ZrTiGe (space group P4/nmm) (nonmagnetic calculation) was studied in r2SCAN meta-GGA, where its volume per atom equals 18 Å³ per atom.
Within r2SCAN meta-GGA, CaPtO3 (space group Cmcm) is found to have a net magnetic moment μ of 0.0 Bohr magnetons per atom.
Within r2SCAN meta-GGA, a neutral missing N atom (V_N) in BeThN (space group Cmcm) (N-rich limit) is found to have a formation energy of 4.3 eV.
Within r2SCAN meta-GGA, monoclinic Li2SnO3 is found to have a r2SCAN electronic dielectric constant of 3.41.
Na2Ga7Ge (space group P-4m2) was studied in r2SCAN+rVV10, where its volume per atom equals 20 Å³ per atom.
Within r2SCAN+rVV10, a (11-1)-oriented surface of Mg2Sn2AsP3 (space group C2) (remark: about 0.7 eV less on a face of like energy) is found to have a depth of the conduction band minimum below the vacuum level in semilocal DFT of 3.97 eV and a semi-local DFT ionization potential (IP) of 5.54 eV.
A (10-10)-oriented surface of Ti9C2O4 (space group P-3c1) was studied in r2SCAN meta-GGA, where its γ_surf equals 1.9 J/m2.
Within the study of a defect in HSE06 (with r2SCAN's lattice and size correction), Cr incorporated on the Cd sublattice (Cr_Cd) in CdSiN2 (space group Pna21) is found to have a HSE06 donor charge transition level below the conduction band minimum of 1.39 eV and a deepest defect transition level measured from the nearer of the VBM and CBM (HSE06) of 1.39 eV.
Within r2SCAN meta-GGA, a (061)-oriented surface of Gd2Ni2In (space group Cmmm) is found to have a γ_surf of 1.2 J/m2.
Mg3Nb2O8 (space group C2/m) was studied in r2SCAN meta-GGA, where its modulus of elasticity in shear equals 57 GPa and its Young's modulus (Y) equals 147 GPa.
The (02-21) surface of BaIr2O6 (space group R3) was studied in RPBE, where its Cl adsorption energy (RPBE) equals -1.54 eV.
Within r2SCAN+rVV10, SrNi2Ge (space group P63/mmc) is found to have a bulk modulus K of 83 GPa.